DFT results

formula  system  theory  remark  result
GaN(10-10) clean surface  reaction GaCl(g) → GaCl* (adsorption of a growth species), in-plane supercell area 1.32 nm²  r2SCAN+rVV10  not checked against measurements  E_ads (negative for exothermic adsorption) -2.12 eV
fluorinated α-Al2O3(0001), with 10.2 F per nm²  ligand transfer F* + SiCl4 → Cl* + SiFCl3, which hands Cl to a top Al atom (originally bonded to 2 O and 2 F), 1.37 nm² cell  transition-state theory on r2SCAN+rVV10  this method missed its lab check on barriers; the starting site has a lower form  lg(r/s⁻¹) per free surface site at 150 °C, starting from the gas at a pressure of 1 Torr -1.1; lg(r/s⁻¹) per free surface site at 250 °C, starting from the gas at a pressure of 1 Torr -0.7; lg(r/s⁻¹) per free surface site at 350 °C, starting from the gas at a pressure of 1 Torr -0.4; log10 of the surface reaction rate constant in s⁻¹ at 150 °C, from the adsorbed state 6.1; log10 of the surface reaction rate constant in s⁻¹ at 250 °C, from the adsorbed state 7.2; log10 of the surface reaction rate constant in s⁻¹ at 350 °C, from the adsorbed state 7.9